DFT results

When MnSrS2 (No. 14) is calculated with r2SCAN meta-GGA, the 11 component of the elastic stiffness tensor in Voigt notation is 104 GPa, the 12 component of the elastic stiffness tensor in Voigt notation is 29.2 GPa, the 13 component of the elastic stiffness tensor in Voigt notation is 38.9 GPa, the 22 component of the elastic stiffness tensor in Voigt notation is 69.0 GPa, the 23 component of the elastic stiffness tensor in Voigt notation is 33.5 GPa and the 33 component of the elastic stiffness tensor in Voigt notation is 111 GPa.

We ran r2SCAN+rVV10 on CrK2P2S7 (No. 12) and found that its electron effective mass m* is 9.80 m0.

When BiPd2LaSb (No. 129) is calculated with r2SCAN meta-GGA, the real part of the dielectric function at 633 nm is 0.89 and the ε2 at 633 nm is 14.

When GaAu2Ca3 (No. 123) is calculated with r2SCAN meta-GGA, the volume-normalised absorption cross-section of a small spherical particle in water over 400–700 nm is 38 μm²/μm³ and the volume-normalised absorption cross-section of a small spherical particle in water over 700–1350 nm is 3.8 μm²/μm³.

We ran HSE06 hybrid DFT on Ba2NpZrO6 (C2/m) and found that its calculated direct band gap is 3.74 eV.

We ran r2SCAN+rVV10 on GeSF2 (Pnna) and found that its average Bader volume of Ge is 9.8 Å³, its average Bader volume of S is 30.5 Å³ and its average Bader volume of F is 16.2 Å³.

When BaW6O18 (C2/m) is calculated with r2SCAN+U, the average Ba Bader charge is 1.68 e, the average W Bader charge is 3.17 e and the average O Bader charge is -1.15 e.

We ran r2SCAN+SOC on InPt6V (No. 123) and found that its MAE per unit volume is 2.83 MJ/m³ and its magnetocrystalline energy is 2.2 meV per magnetic atom.

We ran r2SCAN meta-GGA on In3Au3Sr (No. 59) (remark: metallic, and in good metals electrons carry most of the heat) and found that its electronic thermal conductivity κe at 300 K estimated using the Wiedemann-Franz law is 33 W m-1 K-1, its K/μ is 3.23, its longitudinal elastic wave velocity (vl) is 3.15 km/s, its transverse wave speed cT is 1.47 km/s, its average sound speed v_avg is 1.66 km/s, its θ_Debye is 172 K and its amorphous limit of the lattice thermal conductivity is 0.41 W m-1 K-1.

When C10H12Br2CuN4O2 (P-1) is calculated with r2SCAN+rVV10 shifted to the HSE06 gap, the calculated E_onset − Eg is 0.09 eV, the photon energy at which the direct absorption coefficient reaches 10 μm⁻¹ is 3.84 eV, the coefficient of direct absorption for 589 nm light is 0.00 per μm and the maximum theoretical PV efficiency for a 0.5-micrometer-thick absorber (direct absorption only) is 4.9 %.

We ran HSE06 hybrid DFT on Cs2SeI6 (No. 225) and found that its calculated direct band gap is 1.66 eV, its calculated fundamental gap including spin–orbit effects is 1.14 eV and its calculated minimum direct band gap with spin-orbit coupling is 1.38 eV.

When Ag3ScF6 (P6322) is calculated with r2SCAN meta-GGA, the conduction-band density-of-states effective mass is 0.60 m0, the NC (300 K) is 1.2e+19 per cm³, the spacing of the two lowest CBs is 0.81 eV, the mh is 35 m0, the valence band DOS mass is 31 m0 and the hole effective density of states (Nv) at 300 K is 4.3e+21 per cm³.

We ran r2SCAN meta-GGA on GaTh2 (No. 140) and found that its lightness in the CIE L*a*b* color space is 87, its colour parameter a* is 0.00, its CIELAB yellow-blue coordinate b* is -2 and its colour coordinate C* (CIELAB) is 2.

We ran r2SCAN meta-GGA on Ga6Ni6Ca (No. 71) and found that its Im ε_inter at ħω = 3 eV is 13 and its Im ε_inter at ħω = 5 eV is 8.9.

When PuCa3N4 (No. 13) is calculated with r2SCAN meta-GGA, the conduction-band density-of-states effective mass is 11 m0, the NC (300 K) is 9.6e+20 per cm³, the gap to the next-higher conduction band in the same spin channel is 0.02 eV, the mh is 21 m0, the valence band DOS mass is 14 m0 and the hole effective density of states (Nv) at 300 K is 1.3e+21 per cm³.

We ran r2SCAN meta-GGA on Zn8Au6Cu (No. 148) and found that its minimum gold–zinc bond distance d_min is 2.55 Å and its minimum copper–gold bond distance d_min is 2.63 Å.

We ran r2SCAN meta-GGA on CaYbCN2Br2 (No. 8) and found that its net spin moment is 0.0 μB per atom.

We ran r2SCAN+U on La2NiO4 (I4/mmm) and found that its electron effective mass m* is 0.59 m0.

We ran r2SCAN shifted to the HSE06 gap on CeNa8O6 (No. 148) and found that its refractive index perpendicular to the c axis at 589 nm is 1.75 and its nc(589 nm) is 1.76.

We ran r2SCAN+rVV10 on InTeBr (P21/c) and found that its n(In 5s) per atom summed over filled states is 1.1, its barycentre of the filled part of the In 5s band referenced to the valence band edge Ev is -5.34 eV, its n(In 5p) per atom summed over filled states is 1.6, its n(Te 5s) per atom summed over filled states is 1.7, its barycentre of the filled part of the Te 5s band referenced to the valence band edge Ev is -10.28 eV and its n(Te 5p) per atom summed over filled states is 4.2.

When InCaCsO3 (No. 63) is calculated with r2SCAN meta-GGA, the ΔEf is -2.2 eV atom⁻¹.

We ran r2SCAN+rVV10 on Tl2PdICl3 (Amm2) and found that its calculated band gap is 0.8 eV.

When In2Mg3Sr (No. 12) is calculated with r2SCAN meta-GGA, the hyperbolic window width is 0.00 eV and the average interband ε₂ between 800 and 2500 nm is 33.

When MgCeSr2S5 (No. 36) is calculated with r2SCAN meta-GGA, the r2SCAN band gap without spin-orbit coupling is 1.08 eV.

When C12H13NO3S (No. 4) is calculated with r2SCAN+rVV10, the calculated band gap is 3.9 eV.

We ran r2SCAN meta-GGA on Nb2Mg2AgO8 (No. 2) and found that its modulus of elasticity in shear is 50.9 GPa, its Young's modulus is 134 GPa, its Poisson ratio is 0.32, its ρ_calc is 5.04 g/cm3, its bulk modulus B is 115 GPa and its universal anisotropy is 0.76.

When Pd5GeSb (No. 123) is calculated with r2SCAN meta-GGA, the average Bader volume of Pd is 16.7 Å³, the average Bader volume of Ge is 12.7 Å³ and the average Bader volume of Sb is 17.6 Å³.

When Zn3CuNi4 (No. 166) is calculated with r2SCAN meta-GGA, the average Ni Bader charge is -0.18 e, the average Cu Bader charge is -0.01 e and the average Zn Bader charge is 0.25 e.

When TiAl4La4SrO15 (No. 51) is calculated with r2SCAN meta-GGA, the ΔE_hull is 7 meV/atom, the cohesion energy is 6.74 eV atom⁻¹ and the ρ_calc is 6.23 g/cm3.

When Cr6AlP (Pm-3) is calculated with r2SCAN meta-GGA, the net spin moment is 0.0 μB per atom.

We ran r2SCAN meta-GGA on ZnPt4La2As3 (No. 115) and found that its ρλ along the worst axis is 27.7 ×10⁻¹⁶ Ω m².

When YKP2S6 (No. 2) is calculated with r2SCAN meta-GGA, the bulk elastic modulus is 25 GPa.